First-principles data

V(PO4)F (C2/c) by r2SCAN+U => nearest neighbours (P–O) 1.52 Å, nearest neighbours (V–O) 1.84 Å, nearest neighbours (V–F) 1.94 Å